With GGA-PBEsol, we obtain for Mn substituting for Al at the coincidence interface of RuAl(110) with N-terminated TiN(111) (Γ = 1/1.64 atoms/nm², 13:21 interface supercell, twisted by 11.3°, TiN lattice strained 1.7% and -1.2%) (remark: not checked against measurements; an idealized interface, with no sites tried inside the TiN) a ΔE_seg for the lowest-energy segregation site, bulk RuAl substitutional reference (negative = attractive) of 0.04 eV.
With HSE, we obtain for a N–W defect pair (N_{O}–W_{Hf}) in ordered Hf0.5Zr0.5O2 (Pc) (polar orthorhombic phase, Hf and Zr in alternate (001) planes, charge -1, spin 1, on the O site with 2 Hf and 2 Zr at a mean 2.19 Å, about C1 symmetry, nucleus: Zr with 7 O at 2.04 to 2.25 Å, 3.44 Å from the atom with the most spin) an integrated spin magnetization in the atom's Voronoi volume of 0.005 electrons, a spin-up minus spin-down s occupation in the atom's PAW sphere of 0.002 electrons and a d-orbital spin population in the atom's PAW sphere of 0.003 electrons.
With r2SCAN ΔSCF on r2SCAN+rVV10 geometries, we obtain for a surface Al atom (bonded to 5 O; 2.5 Å below the adsorbate-free surface's top heavy atom) beside reacted InMe3 (split into C2H6In (on O) and CH3 (on Al)) on clean a-Al2O3 slab (adsorbed at an areal density of 0.90/nm²) (remark: its lab check passed, but had no case like this; one small patch, and a learned potential made the glass; its calibration, in a metal, may not carry over; other products may be lower) a BE(Al 2p3/2) relative to E_vac of the surface prior to adsorption (single-line experimental calibration) of 80.54 eV.
Calculations on an Al–Be defect pair (Al_{Ga}–Be_{Ga}) in beta-Ga2O3 (C2/m) (charge +1, spin 1, on the Ga site with 4 O at a mean 1.84 Å and the Ga site with 6 O at a mean 2.00 Å, about C1 symmetry, nucleus: O with 1 Be at 1.80 Å and 2 Ga at 2.16 to 2.18 Å, with the most spin) with r2SCAN on HSE06 geometries (remark: in a test radical the isotropic part was over 25% off the all-electron value) yield an isotropic hyperfine interaction with the oxygen-17 nucleus of -52.8 MHz and an electron–nuclear dipolar coupling constant T for ¹⁷O (A∥ = A_iso + 2T) of -60.6 MHz.
Calculations on an interstitial Ru atom (Ru_{i}) in 4H-SiC (total magnetic moment 1 μB for q = +1 and 0 μB for q = 0, metastable configuration at q = 0) with r²SCAN (remark: one charge is never the lowest (negative U); a lower electronic state was found; the carrier changes its orbital on the way; such barriers missed their lab check, and real ones can be far lower) yield a nonradiative electron capture barrier in the Marcus approximation, charge state +1 before capture of 0.01 eV, a hole capture barrier Eb (classical, CCD, initial charge state q = 0) of 1.59 eV and a non-radiative hole-capture barrier by Marcus theory, starting from charge state 0 of 1.05 eV.
Calculations on Ca on Ga's site with added H near the interface of Al2O3 on GaN(0001) (3.3 Å deep in GaN, interface 1, Ga-face (0001) GaN/Al2O3) with HSE (remark: one site in one model; its depth differs with its charge) yield a total spin magnetisation in charge state 0 of 0.00 Bohr magnetons.
Calculations on a freestanding 0.69-nm-thick (100)-oriented thin film of NbAs (I41md) (thickness: 4 atomic layers, top-side adsorbate: ordered Cl at 2.4 atoms/nm², temperature: 300 K, transport direction: [001]) with RPBE on rescaled r2SCAN geometries (remark: not checked against measurements; a slightly lower magnetic state may exist) yield a Sharvin conductance per unit width of 1.43 G₀/nm, a ballistic conductance per unit cross-sectional area of 0.159 ×10¹⁵ S/m², a ballistic conductance per unit area normalised by its bulk value of 7.16 and an electrical conductivity normalized to the bulk value for the same constant relaxation time of 4.75.
With LDA, we obtain for wurtzite ZnO with Cd on 8.33% of the cation sites ((0001) film at -1% biaxial strain, one quasi-random Zn44Cd4O48 cell) (remark: not checked against measurements) a low-frequency dielectric constant for E ⊥ c, clamped cell of 9.79 and a static relative permittivity εr along c at constant strain of 10.44.
With LAK on r2SCAN geometries, we obtain for an O atom (bonded to 2 Ga and 1 Zn; 3.82 Å from the defect) at interstitial H (charge +1; as a hydroxyl; nearest metals Ga at 2.4 Å, Zn at 2.5 Å, In at 2.9 Å, Zn at 3.0 Å and Ga at 3.3 Å) in InGaZnO4 quenched into the amorphous state at 3 K ps⁻¹ (remark: such values missed their lab check; a learned potential made the glass) a ¹⁷O quadrupole coupling constant (C_Q) of 4.06 MHz.
Calculations on polar orthorhombic (Pca21) Hf0.75Zr0.25O2 with Y on 12.5% of the cation sites and compensating vacancies on 3.12% of the O sites (stress-free, one quasi-random Hf21Zr7Y4O62 cell, uniform polarization reversal through the tetragonal structure) with GGA-PBEsol (remark: the same calculation in r2SCAN+rVV10 missed its lab check; real films switch at far lower fields) yield an intrinsic switching field from the maximum slope of the energy path, forward of 7.6 MV/cm and an intrinsic coercive field from max. dE/dP along the path, backward switching of 3.3 MV/cm.
With r2SCAN on PBEsol geometries, we obtain for Al randomly substituted for Si in TiSi2 (Fddd) (6.2 defects per 100 lattice sites, i.e. 9% of the Si sublattice) a N(EF) of 0.40 states/(eV atom).
With r2SCAN+rVV10, we obtain for CH4 adsorbate on a bare β-Si3N4(10-10) slab (molecularly adsorbed at 0.76 per nm²) a closest nonbonded contact between adsorbate H and surface Si of 2.25 Å and a largest-magnitude change in C-H bond length on adsorption (signed) of 0.015 Å.
With r2SCAN+rVV10, we obtain for a zero-bias junction of FE Hf0.5Zr0.5O2(001) (Pca2_1) with Ti-terminated TiN(111) on both sides (8 cation planes thick, ordered alloy, rock-salt TiN strained to fit the film, abrupt single-domain model, polarization counted from cubic fluorite, with V in place of all the outermost cations and 1/2 O added for each outermost cation at its top interface, polarized away from the top interface, at the interface that the polarization points toward) (remark: not checked against measurements; some inner layers became distorted; the film reconstructed here) a N_contacts/A for Zr(film)–Ti(electrode) of 13.9 per nm², a min. contact length (film Zr to electrode Ti) of 2.93 Å and an interatomic distance averaged over Zr(film)···Ti(electrode) contacts of 3.39 Å.
Calculations on amorphous W2N with one W atom replaced by Ag (averaged over sites) with RPBE on r2SCAN geometries (remark: not checked against measurements; a learned potential made the glass; only 1 site gave a value; sites were chosen for an easy hop of the host's atom) yield a vacancy-mechanism activation energy referenced to W self-diffusion, ΔEm − Eb with Eb positive for attraction of -1.43 eV.
With r2SCAN ΔSCF, we obtain for an O atom (neighbours Ga at 1.80 Å (which has 4 O), Zn at 1.90 Å (4 O), Zn at 1.97 Å (5 O); 3.32 Å from the defect) at an O vacancy holding one H (charge +1; as H on metal; the missing O was bonded to 1 Ga and 3 Zn; nearest metals Zn at 1.6 Å, Ga at 2.3 Å, Zn at 2.5 Å, Ga at 3.0 Å and Zn at 3.2 Å) in amorphous indium gallium zinc oxide with an atomic ratio of In:Ga:Zn = 1:3:6 (remark: not checked against measurements; a learned potential made the glass; without the cell's charged background, about 0.2 eV higher per unit of positive charge) an O 1s core-level shift (CLS) from the mean O binding energy in the pristine film of -0.06 eV.
With HSE06-D3(BJ)//r2SCAN+rVV10 with a ωB97M-V cluster correction, we obtain for the etch step (*Ge)(*GeH)2Ge• + Br2(g) → (*Ge)(*GeH)2GeBr + Br(g) (the dangling bond taking Br from Br2) on H-covered Ge(110) with one adatom bound to each topmost Ge (simulation box with 1.36 nm² in-plane area) (remark: not checked against measurements; without the halogen atom's spin-orbit coupling) an adsorption energy E_ads before reaction (negative = exothermic) of -0.19 eV and a reaction energy from separated reactants to separated products of -1.30 eV.
Calculations on the band of the antisymmetric deformation of SiH3 bonded to Ge (2 modes per cell) at the reacting site after the step SiH4(g) → SiH3* + H* (at the two atoms of one dimer (bare Si and bare Ge)) on otherwise H-covered Si(001)-2×1 (2.4 nm² cell) with r2SCAN+rVV10 (remark: not checked against measurements; the product may have lower forms) yield an IR intensity per cell from the dynamic dipole normal to the surface of 3.4 km/mol.
With HSE06 ΔSCF, we obtain for an added O atom (bonded to 2 Si at 1.62 Å with an angle of 136°; 0.3 Å into the Si from the interface) at interstitial O (charge 0; 0.3 Å into the Si from the interface) in a stack of Si(110) with an overlayer of SiO2 (remark: atoms' shifts narrowly missed their lab check; one small model of the interface; includes this model's interface dipole) a core-level shift (CLS) of O 1s from its mean binding energy inside the pristine (defect-free) amorphous SiO2 of -1.22 eV.
Calculations on a C–Si defect pair (C_{N}–Si_{B}) in c-BN (charge +1, spin 1/2, about C3v symmetry, nucleus: Si with 3 N at 1.69 Å and 1 C at 1.74 Å, part of the defect, 1.74 Å from the atom with the most spin) with DD-PBE0 on HSE06 geometries (remark: probably depends on the cell's size) yield an integrated spin magnetization in the atom's Voronoi volume of 0.060 electrons.
Calculations on HF-mediated Si–O bond scission in the SiO2 model cluster Si(OH)2F-OSi(OH)3 in water (no further explicit solvent waters, etchant at 1 M, associative pathway) with ωB97M-V/SMD//B3LYP-D4 (remark: this method missed its lab check) yield a Gibbs free energy of activation ΔG‡ at 25 °C for the greatest climb from the reactants or any previously reached minimum of 95.1 kJ mol⁻¹, a log10 of the reaction rate per bond in 1/s from the Eyring equation at 25 °C with 1 M etchant of -3.9 and a log10 of the bimolecular Eyring rate constant per bond (L mol⁻¹ s⁻¹, 25 °C, dilute limit) of -3.9.
Calculations on layered hexagonal (held flat) ZnO with Se on 4.17% of the anion sites (stress-free, Zn48O46Se2 cell) with r²SCAN (remark: not checked against measurements) yield a relative energy (wurtzite phase = 0) of 154.0 meV per formula unit.
Calculations on a single F adatom on Au(111) with RPBE (remark: the same calculation in r2SCAN+rVV10 missed its lab check on barriers) yield an adatom migration barrier for hopping in the most favourable direction of 0.082 eV.
With HSE, we obtain for Ni substituting for Ti (Ni_{Ti}) in rutile TiO2 (spin-polarized, total moment 2 μB at charge state +2 and 1 μB at charge state +1) (remark: the same atoms are lower as another defect; the spin is unsure; one charge is never the lowest (negative U); depends on the cell's size) an offset ΔQ of the potential energy curve minima for charge states +2 and +1 of 3.35 amu^½ Å and a maximum atomic displacement between charge states +2 and +1 of 0.21 Å.
Calculations on In2O3 (Ia-3) with Se on 4.17% of the O sites (1.9×10²¹ cm⁻³) (periodic array of neutral dopants, at the undoped r2SCAN lattice, no spin-orbit coupling) with TASK on r2SCAN geometries (remark: not checked against measurements) yield a change in VBM energy due to doping, with the host atom cores as reference of -0.044 eV, a Bloch character retained by the valence band edge of 84 %, a VBM weight on Se of 0.6 %, a change in CBM energy due to doping, with the host atom cores as reference of 0.151 eV, a spectral weight retained by the conduction band edge of 94 % and a proportion of the CBM wavefunction residing on Se of 2.7 %.